{"formula": "NbVB", "sg": "I4/mmm", "xc": "r2SCAN+D3(BJ)", "volume [Å³/atom]": 11.9}
{"formula": "tetragonal In9 Mg1 Y2", "sg": "No. 123", "xc": "r2SCAN meta-GGA", "density of states within about 0.4 eV of the Fermi level [states/eV per atom]": 0.422}
{"formula": "tetragonal K2 Mg1 Sn1 Te4", "sg": "No. 121", "xc": "DFT (PBEsol)", "volume [Å³/atom]": 32.8}
{"formula": "In1 Sn2", "case": "(001)-oriented film, about 7 Å thick, with Pb for the outermost Sn", "xc": "sX-LDA", "remark": "doubtful", "density of states within about 0.2 eV of the Fermi level [states/eV per atom]": 0.593}